Calculated properties

hexagonal La<sub>2</sub>O<sub>3</sub>(0001) surface with a hydroxyl density of 10.0 OH/nm², bis(ethylcyclopentadienyl)ruthenium adsorbed on a full inhibitor layer of aniline (bound by aniline + OH* → C6H6N* + H2O; 3.3 per nm²), less one molecule per cell,, 1.20 nm² of surface per supercell | rev-vdW-DF2//r2SCAN+rVV10 (remark: not checked against measurements; the slab has a lower form; the surface has many forms, and lower ones may exist) | molecular E<sub>ads</sub>, negative for exothermic adsorption -0.80 eV
pristine (100) surface of TiN, (1,3-cyclohexadiene)(p-cymene)ruthenium adsorbed on a full inhibitor layer of bis(dimethylamino)dimethylsilane (bound by SiMe2(NMe2)2 → SiC4H12N* + C2H6N*; 1.1 per nm²), 1.78 nm² of surface per supercell | rev-vdW-DF2//r2SCAN+rVV10 (remark: not checked against measurements) | molecular E<sub>ads</sub>, negative for exothermic adsorption -0.70 eV
amorphous SiO<sub>2</sub> surface bearing 4.1 OH groups per nm², HfCl4 adsorbed on a full inhibitor layer of (dimethylamino)dimethyl(octyl)silane (bound by SiMe2(nOct)(NMe2) + H* → SiC10H23* + C2H7N; 2.8 per nm²), less one molecule per cell,, 1.45 nm² of surface per supercell | HSE06-D3(BJ)//r2SCAN+rVV10 (remark: not checked against measurements; one patch of a glass that a learned potential made; the reference layer relaxed to a lower form; the slab has a lower form) | molecular E<sub>ads</sub>, negative for exothermic adsorption -1.08 eV
bare ruthenium(0001), tricarbonyl(trimethylenemethane)ruthenium adsorbed on a full inhibitor layer of benzoic acid (bound by PhCOOH → C7H5O2* + ½ H2; 1.9 per nm²), 1.57 nm² of surface per supercell | rev-vdW-DF2//r2SCAN+rVV10 (remark: not checked against measurements) | molecular E<sub>ads</sub>, negative for exothermic adsorption -0.53 eV
amorphous HfO<sub>2</sub> surface bearing 6.7 OH groups per nm², tetrakis(dimethylamido)hafnium adsorbed on a full inhibitor layer of benzotriazole (bound by benzotriazole + OH* → C6H4N3* + H2O; 4.2 per nm²), 1.19 nm² of surface per supercell | rev-vdW-DF2//r2SCAN+rVV10 (remark: not checked against measurements; one patch of a glass that a learned potential made) | molecular E<sub>ads</sub>, negative for exothermic adsorption -0.72 eV
MoO<sub>2</sub>(acac)2-exposed amorphous Ta<sub>2</sub>O<sub>5</sub> (4.7 OH·nm⁻²) carrying O-MoO<sub>2</sub>(acac)* from reaction with O-H*, with Hacac released, H2 adsorbed, 1.27 nm² of surface per supercell | rev-vdW-DF2//r2SCAN+rVV10 (remark: not checked against measurements; one patch of a glass that a learned potential made; the precursor's own reaction is doubtful; the reference surface relaxed to a lower form; the slab has a lower form) | molecular E<sub>ads</sub>, negative for exothermic adsorption -0.11 eV
non-crystalline RuO<sub>2</sub> skin on Ru(0001) carrying 3.8 OH groups per nm² (native oxide of ruthenium, modelled), 3-hexyne adsorbed, 1.57 nm² of surface per supercell | rev-vdW-DF2//r2SCAN+rVV10 (remark: not checked against measurements; its electronic state is in doubt; one patch of a glass that a learned potential made) | molecular E<sub>ads</sub>, negative for exothermic adsorption -1.00 eV
bare tungsten(110), MoCl5 adsorbed on a full inhibitor layer of (3-aminopropyl)triethoxysilane (bound by APTES → SiC7H18NO2* + C2H5O*; 1.3 per nm²), 1.48 nm² of surface per supercell | rev-vdW-DF2//r2SCAN+rVV10 (remark: not checked against measurements; the adsorbed precursor is ionized, so this holds only at about one per cell; the reference layer relaxed to a lower form) | molecular E<sub>ads</sub>, negative for exothermic adsorption -2.22 eV
bare copper(100), tricarbonyl(trimethylenemethane)ruthenium adsorbed on a full inhibitor layer of butanethiol (bound by BuSH → C4H9S* + ½ H2; 5.9 per nm²), 1.01 nm² of surface per supercell | r2SCAN+rVV10 (remark: not checked against measurements) | molecular E<sub>ads</sub>, negative for exothermic adsorption -0.38 eV
bare molybdenum(110), MoO2Cl2 adsorbed on a full inhibitor layer of hexanethiol (bound by HexSH → C6H13S* + ½ H2; 5.9 per nm²), less one molecule per cell,, 1.54 nm² of surface per supercell | rev-vdW-DF2//r2SCAN+rVV10 (remark: not checked against measurements; it binds more strongly between the inhibitors; the adsorbed precursor is ionized, so this holds only at about one per cell; the reference layer relaxed to a lower form) | molecular E<sub>ads</sub>, negative for exothermic adsorption -0.71 eV
product state of O-H* + CoCp(CO)2 → O-Co(CO)<sub>2</sub>* + CpH on a-Al<sub>2</sub>O<sub>3</sub> at 7.2 OH nm⁻², H2 adsorbed, 1.11 nm² of surface per supercell | optB88-vdW//r2SCAN+rVV10 (remark: not checked against measurements; one patch of a glass that a learned potential made; the slab has a lower form) | molecular E<sub>ads</sub>, negative for exothermic adsorption -0.10 eV
amorphous MoO<sub>3</sub> with 4.1 OH/nm² (model of the native oxide on Mo), H2O adsorbed on a full inhibitor layer of butylphosphonic acid (bound by BuPO3H2 + OH* → PC4H10O3* + H2O; 3.4 per nm²), 1.46 nm² of surface per supercell | ωB97M-V//r2SCAN+rVV10 (remark: r2SCAN+rVV10 missed its lab check on layers' densities and losses; one patch of a glass that a learned potential made) | molecular E<sub>ads</sub>, negative for exothermic adsorption -0.46 eV
clean c-TaN(100), distorted, HfCl4 adsorbed on a full inhibitor layer of acetic acid (bound by AcOH → C2H3O2* + ½ H2; 5.2 per nm²), less one molecule per cell,, 1.54 nm² of surface per supercell | rev-vdW-DF2//r2SCAN+rVV10 (remark: not checked against measurements; its electronic state is in doubt; the ideal slab's distortion is peculiar to this cell) | molecular E<sub>ads</sub>, negative for exothermic adsorption -2.60 eV
amorphous WO<sub>3</sub> with 4.1 OH/nm² (model of the native oxide on W), MoCl5 adsorbed on a full inhibitor layer of trimethoxy(propyl)silane (bound by Si(nPr)(OMe)3 + H* → SiC5H13O2* + CH4O; 2.0 per nm²), 1.46 nm² of surface per supercell | HSE06-D3(BJ)//r2SCAN+rVV10 (remark: not checked against measurements; one patch of a glass that a learned potential made) | molecular E<sub>ads</sub>, negative for exothermic adsorption -0.67 eV
β-Si<sub>3</sub>N<sub>4</sub>(0001) with Cl and NH coverages of 6.0 and 6.0 nm⁻², HfCl4 adsorbed, 1.50 nm² of surface per supercell | HSE06-D3(BJ)//r2SCAN+rVV10 (remark: not checked against measurements) | molecular E<sub>ads</sub>, negative for exothermic adsorption -0.46 eV
hydroxylated wurtzite ZnO(0001) (5.6 bridging OH/nm²), tetrakis(dimethylamido)hafnium adsorbed on a full inhibitor layer of aniline (bound by aniline + OH* → C6H6N* + H2O; 4.9 per nm²), less one molecule per cell,, 1.44 nm² of surface per supercell | optB88-vdW//r2SCAN+rVV10 (remark: not checked against measurements; the polar slab has an unscreened field) | molecular E<sub>ads</sub>, negative for exothermic adsorption -0.92 eV